First-principles data

Q: What does DFT (LDA) give for the (100) surface of Cd3Hg2Se5 (space group I-4m2, No. 119) (8.7 Å thick layer) (remark: doubtful: it includes the strain energy of another functional's geometry)?
A: The surface energy γ is 0.40 J m⁻².

Task: estimate the DFT-PBE result for the (010) surface of rammelsbergite (NiAs2) (space group Pnnm, No. 58) (8.6 Å thick layer).
Answer: surface energy γ 0.92 J m⁻²

Q: What does PET-OMAD-S (machine-learned potential) give for the (11-20) surface of SnPb3C2Ge2 (space group P3m1, No. 156) (4.1 Å thick layer)?
A: The surface energy γ is 0.54 J m⁻².

Task: estimate the SevenNet-l3i5 (machine-learned potential) result for the (11-20) surface of In3PAsSb (space group P3m1, No. 156) (6.5 Å thick layer).
Answer: surface energy γ 0.39 J m⁻²

Q: What does DFT-r2SCAN give for the (11-20) surface of CuPt-ordered InAlP2 (space group R3m, No. 160) (10.0 Å thick layer) (remark: doubtful: it includes the strain energy of another functional's geometry)?
A: The surface energy γ is 0.82 J m⁻².

Q: What does PET-OMat-S (machine-learned potential) give for the (11-20) surface of Ta2AsP (space group P-6m2) (6.6 Å film)?
A: The surface energy γ is 2.05 J m⁻².

Task: estimate the DFT-PBEsol result for the (111) surface of Mg3P2 (space group Pn-3m) (6.9 Å film).
Answer: surface energy γ 0.47 J m⁻²

Q: What does DFT-PBEsol give for the (010) surface of CdHgZnTe3 (space group Imm2, No. 44) (4.5 Å thick layer)?
A: The surface energy γ is 0.22 J m⁻².

Task: estimate the DFT-PBEsol result for the (11-20) surface of HfSiC2 (space group R3m, No. 160) (6.6 Å thick layer).
Answer: surface energy γ 1.70 J m⁻²

Task: estimate the DFT-PBEsol result for the (100) surface of HfTiGeSi3 (space group C2, No. 5) (4.3 Å thick layer).
Answer: surface energy γ 1.68 J m⁻²

Task: estimate the EAM (force field) result for the (11-20) surface of TaAl (space group P-6m2, No. 187) (7.3 Å thick layer).
Answer: surface energy γ 1.61 J m⁻²

Task: estimate the DFT-PBE result for the (110) surface of CsCl-type RuSi (16.6 Å thick layer).
Answer: surface energy γ 1.58 J m⁻²

Q: What does SevenNet-l3i5 (machine-learned potential) give for the (010) surface of Ta3CN2 (space group Cm, No. 8) (7.4 Å thick layer)?
A: The surface energy γ is 2.60 J m⁻².

Q: What does PET-OMat-S (machine-learned potential) give for the (100) surface of Ga2Al3P2As3 (space group Imm2, No. 44) (4.0 Å thick layer)?
A: The surface energy γ is 0.57 J m⁻².

Task: estimate the PET-OMat-S (machine-learned potential) result for the (001) surface of rock-salt HfC (7.0 Å thick layer).
Answer: surface energy γ 1.75 J m⁻²
In the lab, HfC (phase not stated) shows a mean surface energy of 2.13 J/m² (1723 K, multiphase equilibrium).

Task: estimate the PET-OMAD-S (machine-learned potential) result for the (100) surface of PdAuCu2Sn2 (space group I4mm, No. 107) (6.0 Å thick layer).
Answer: surface energy γ 1.03 J m⁻²